Calculated properties

compound & symmetry & case & functional & magnetic moment of Na (in the lowest state) [μB] & relaxation volume (in the lowest state) [Å³] & shortest Na-Al distance (in the lowest state) [Å] & shortest Na-V distance (in the lowest state) [Å] \\
\hline
V2AlC & P6_3/mmc & interstitial sodium diffusion & r²SCAN & 0 & 19.4 & 2.19 & 2.48 \\